Q: What does HISS give for WPtNi2 (I-4m2)?
A: The density of states N(E) averaged over approximately EF ± 0.2 eV is 0.411 states/eV per atom and the average Fermi velocity is 4.427 10⁵ m/s.

Task: estimate the DFT-PBEsol result for Cu2Rh (P-3m1, No. 164).
Answer: density of states N(E) averaged over approximately EF ± 0.2 eV 0.851 states/eV per atom, average Fermi velocity 3.628 10⁵ m/s, ħω_p (directional average) 6.621 eV, intraband plasma energy for polarisation parallel to the basal plane 6.813 eV, ωp ∥ c 6.219 eV and bulk resistivity × MFP, directional mean 7.137 10⁻¹⁶ Ω m²

Q: What does AM05 give for FeTe (Fm-3m, No. 225) (remark: not the ground state)?
A: The density of states N(E) averaged over approximately EF ± 0.2 eV is 2.210 states/eV per atom, the average Fermi velocity is 2.147 10⁵ m/s, the spin polarisation in the vicinity of the Fermi level is -78.81 % and the highest spin magnetic moment among all atomic sites is 2.802 μ_B.
As measured, FeTe (P4/nmm) has an ordered moment of 2 μB (for Fe).

Q: What does DFT-PBEsol give for AlNiRuMg (F-43m, No. 216)?
A: The density of states N(E) averaged over approximately EF ± 0.2 eV is 0.397 states/eV per atom, the average Fermi velocity is 5.833 10⁵ m/s, the shear modulus (VRH average) is 87.65 GPa, the Young's modulus E in the Hill approximation is 221.5 GPa, the C11 is 246.5 GPa and the C12 is 110.9 GPa.